Q: What does DFT (r2SCAN) give for ordered Sr0.75Ca0.25Zn [P4/mmm]?
A: The formation energy from the elements is -0.2 eV/atom.

Q: What does DFT (r2SCAN) give for Ga7Ni2Y3 [Cmmm]?
A: The formation energy from the elements is -0.7 eV/atom.

Q: What does DFT (r2SCAN) give for TmBi2O4Cl [P4/mmm]?
A: The formation energy from the elements is -2.3 eV/atom.

Q: What does DFT (r2SCAN) give for Au2GeBi [Pmmn]?
A: The formation energy from the elements is 0.1 eV/atom.

Q: What does DFT (r2SCAN) give for WCaB4 [Pbam]?
A: The formation energy from the elements is -0.4 eV/atom.

Q: What does DFT (r2SCAN) give for Mg8Pt2Au [Immm]?
A: The formation energy from the elements is -0.6 eV/atom.

Task: estimate the r²SCAN+rVV10 result for La8CSe4S3 [R-3m].
Answer: formation energy from the elements -2.1 eV/atom

Task: estimate the r²SCAN+U result for MnAgF4 [I41md].
Answer: formation energy from the elements -2.2 eV/atom

Q: What does r²SCAN+U give for Ni2ZnO4 [I41/amd]?
A: The formation energy from the elements is -1.2 eV/atom.

Task: estimate the DFT (r2SCAN) result for RhNaF6 [C2/m].
Answer: formation energy from the elements -2.0 eV/atom

Task: estimate the r²SCAN+rVV10 result for MnAg4Te4 [I-42m].
Answer: formation energy from the elements -0.1 eV/atom

Task: estimate the DFT (r2SCAN) result for Nb3Ba2FrO10 [P4/mmm].
Answer: formation energy from the elements -3.0 eV/atom

Q: What does DFT (r2SCAN) give for Ca5Ag2Ge [I4/mcm]?
A: The formation energy from the elements is -0.4 eV/atom.

Q: What does r²SCAN+rVV10 give for C13H11NO3S [P-1]?
A: The formation energy from the elements is -0.2 eV/atom.

Task: estimate the DFT (r2SCAN) result for Pt6Sr2BP [R-3m].
Answer: formation energy from the elements -0.8 eV/atom

Q: What does DFT (r2SCAN) give for Hg3Rb4F10 [I4/mmm]?
A: The formation energy from the elements is -2.3 eV/atom.